CaH₄Lu₂O₂ [Imm2] by r²SCAN -> magnetic moment per atom 0.0 μB/atom
O₉Se₄Zn₂ [P1̄] by r²SCAN+rVV10 -> magnetic moment per atom 0.0 μB/atom
CaN₂Sr₃Tl₂ [Amm2] by rev-vdW-DF2 -> magnetic moment per atom 0.0 μB/atom
F₄Li₂Zn [C2/m] by r²SCAN -> magnetic moment per atom 0.0 μB/atom
Li4Ti11B6O12 [P-62m] by r²SCAN (remark: the magnetic order is undecided) -> magnetic moment per atom 0.0 μB/atom
Ag₆InMg [Fm3̄m] by r²SCAN -> magnetic moment per atom 0.0 μB/atom
AsCsSn [Pmn2₁] by r²SCAN -> magnetic moment per atom 0.0 μB/atom
rock-salt rubidium fluoride [Fm3̄m] by PBE0 -> magnetic moment per atom 0.0 μB/atom
BaBi2Sb [P4/mmm] by r²SCAN+rVV10 -> magnetic moment per atom 0.0 μB/atom
CrMoS₄Sr [Pm] by r²SCAN+rVV10 -> magnetic moment per atom 0.0 μB/atom
CsLiPbS₂ [I4̄m2] by r²SCAN -> magnetic moment per atom 0.0 μB/atom
HgO₆Sn₂Sr [Pmn2₁] by r²SCAN -> magnetic moment per atom 0.0 μB/atom
tribarium tungstate [R3̄] by r²SCAN -> magnetic moment per atom 0.0 μB/atom
Cl₆RaS [R3̄m] by r²SCAN+rVV10 -> magnetic moment per atom 0.0 μB/atom
Hf₂I₂P [R3̄m] by optB86b-vdW -> magnetic moment per atom 0.0 μB/atom
Th2Pt3Te [P4mm] by r²SCAN -> magnetic moment per atom 0.0 μB/atom